DFT results

Task: estimate the DFT (PBE) result for a (111)-oriented surface of Si (15.8 Å slab, dangling bonds saturated with H).
Answer: excess energy per unit surface area vs. the bulk and free H2 molecules 0.110 J m⁻²

Task: estimate the DFT-LDA result for the (001) surface of Ge (space group P43212) (8.8 Å film, hydrogen-capped) (remark: doubtful: it includes the strain energy of another functional's geometry).
Answer: excess energy per unit surface area vs. the bulk and free H2 molecules 0.214 J m⁻²